Calculated properties

DD-PBE0 on HSE06 geometries gives a W_i center in α-Al2O3 (R-3c, no. 167) (charge +2, spin 1, about S6 symmetry, nucleus: O with 4 Al at 1.86 to 1.97 Å, 4.26 Å from the atom with the most spin, mean of 6 alike) an isotropic hyperfine interaction with the oxygen-17 nucleus of -0.58 MHz, an anisotropic part b of the ¹⁷O hyperfine interaction (A∥ = a_iso + 2b) of -0.23 MHz, a ¹⁷O nuclear quadrupole coupling e²Qq/h of 2.22 MHz and a net spin within the atom's Voronoi cell of 0.002 electrons.
HSE gives the Ti_Hf–V_O pair in polar orthorhombic HfO2 (Pca21, no. 29) (charge -2, spin 1, on the O site with 4 Hf at a mean 2.18 Å, about C1 symmetry, nucleus: O with 2 Hf at 2.04 Å and 1 Ti at 2.19 Å, 2.19 Å from the atom with the most spin) (remark: the electron may be partly the host's own) an isotropic hyperfine interaction with the oxygen-17 nucleus of 2.63 MHz, an anisotropic part b of the ¹⁷O hyperfine interaction (A∥ = a_iso + 2b) of 0.35 MHz, a net spin within the atom's Voronoi cell of 0.028 electrons, a spin-up minus spin-down s occupation in the atom's PAW sphere of -0.001 electrons and a p-orbital spin population in the atom's PAW sphere of -0.002 electrons.